Computed values

Ag₂TaNbO₆ (space group R-3, #148), 1:1 superlattice | r2SCAN | electron band mass 0.47 m_e